First-principles data

| Crystal | Space group | Case | Method | Result |
|---|---|---|---|---|
| gold silicide (Au$_6$Si) | P4/mmm, #123 | - | AM05 | E$_f$ 0.00 eV/atom |
| zinc lead selenide (Zn$_2$PbSe$_4$) | I-4, #82 | fixed Zn$_2$SnSe$_4$ cell | hybrid DFT (HSE06) | calculated lowest direct bandgap 0.873 eV |